- gaseous CH3N(CH3)Si(N(CH3)2)(SiHF2)N(CH3)CH3: ωB97X-D3(BJ) dipole moment 3.45 D
- gaseous Hf(CH3N(CH3)NH)F3: ωB97X-D3(BJ) dipole moment 5.14 D
- gaseous Zr(C7H15N2O)4 (C7H15N2O has SMILES CCN(C)C([O-])=NC(C)C), from the P21/c crystal, 4 f.u. per primitive cell, hypothetical, assumed isostructural with the Hf analogue: rev-vdW-DF2 dipole moment 0.82 D, mean Zr-O bond length 2.211 Å, mean Zr-N bond length 2.308 Å
- gaseous Ru(CH3O)F4: ωB97X-D3(BJ) dipole moment 3.17 D
- gaseous MoCp2ClI: ωB97X-D3(BJ) dipole moment 7.77 D
- gaseous VH(vinyl)3, name: hydridotrivinylvanadium: ωB97M-V without VV10//ωB97X-D3(BJ) dipole moment 2.07 D
- gaseous WO(NH2)2Cl2: ωB97X-D3(BJ) dipole moment 3.30 D
- gaseous Mo(NH2NH)(OH)Cl3: ωB97X-D3(BJ) dipole moment 6.84 D
- gaseous Fe(C14H8F6) (C14H8F6 has SMILES FC1(F)C(F)(F)C(F)([c-]2cccc2)C1(F)[c-]1cccc1), from the crystal with space group P21/c, 4 formula units per primitive cell: rev-vdW-DF2 dipole moment 4.74 D, lowest harmonic wavenumber 49 cm-1, mean Fe-C bond length 2.027 Å
- gaseous Cr(C5H5)(allyl)(CO)2, from the crystal with space group P21/c, 8 formula units per primitive cell, an ordered model of a disordered crystal: rev-vdW-DF2 dipole moment 4.33 D, lowest harmonic wavenumber 38 cm-1, mean Cr-C bond length 2.119 Å
- gaseous Mg(SiMe3)2, name: bis(trimethylsilyl)magnesium: ωB97M-V without VV10//ωB97X-D3(BJ) dipole moment 0.00 D
- gaseous Ti(SiHCl2)(CH3)Cl2: ωB97X-D3(BJ) dipole moment 1.56 D
- gaseous MoHBr4I: ωB97X-D3(BJ) (remark: a species has a lower, rearranged form) dipole moment 2.44 D
- gaseous SeCl(NHtBu), name: (tert-butylamido)chloroselenium: ωB97M-V without VV10//ωB97X-D3(BJ) dipole moment 2.93 D
- gaseous PtH2F4: ωB97X-D3(BJ) dipole moment 2.92 D
- gaseous Sn(Me-amd)2, name: bis(N,N'-dimethylacetamidinato)tin: ωB97M-V without VV10//ωB97X-D3(BJ) dipole moment 2.70 D